crystal; space group; method; least direct gap by evGW0 [eV]
Rb2SiAs2; Ibam, #72; evGW0 from r2SCAN; 2.62